Simulation summary

hexagonal Ru3Rh in P6_3/mmc; DFT (r2SCAN); bulk modulus 328 GPa